First-principles data

Crystal & Symmetry & Theory & Result \\
\hline
BaPtZn & P63/mmc & r2SCAN & bare Drude plasma energy 4.07 eV; minimum Drude plasma frequency over polarization directions 3.40 eV; lowest bulk plasmon energy 6.36 eV; −ε′/ε″ (633 nm) 0.19; total solar absorptance of an opaque surface 48 %; light transmittance τv of a 10 nm layer 38 % \\
HfCuZn11 & C2/m, No. 12 & r2SCAN & elastic constant C11 173 GPa; elastic constant C12 76.2 GPa; elastic constant C13 74.5 GPa; elastic constant C22 185 GPa; elastic constant C23 85.2 GPa; elastic constant C33 191 GPa \\